In4GaAs4Sb (space group R3m)
functional: PET-OMAD-S (machine-learned potential)
formation energy per atom: -0.18 eV atom⁻¹